Calculated properties

| crystal | space group | case | functional | remark | result |
|---|---|---|---|---|---|
| trigonal CaMgVI₆ | P312 | (0001)-plane biaxial strain: +2%, cell clamped out of plane | r²SCANh | - | computed E_g 3.59 eV |
| rhombohedral Pb₃SiGe₄ | R3m | - | optB88-vdW | - | density of electronic states g(E) within roughly 0.2 eV on either side of the Fermi level 0.319 states/eV per atom |
| rhombohedral Cd₃Zn₄Se₇ | R3m | (0001)-plane biaxial strain: +2%, cell clamped out of plane | Stillinger-Weber (force field) | - | lowest zone-centre optic mode frequency (negative when imaginary) 27.09 cm⁻¹ |
| cubic HfTa₃CN₃ | Pm3̄m | - | r2SCAN | - | volume 11.0 Å³/atom |
| WMoIrAl | Pmmm | - | LDA | doubtful | average Fermi velocity 3.894 10⁵ m/s |
| Y10BC | C2/m | - | SevenNet-l3i5 (machine-learned potential) | - | volume 27.9 Å³/atom |
| HfCu5Al4 | P4/mmm | - | PBEsol | - | lowest zone-centre optic mode frequency (negative when imaginary) 68.79 cm⁻¹ |
| ZnHfN2 | I-42d | - | PBEsol | - | volume 13.3 Å³/atom |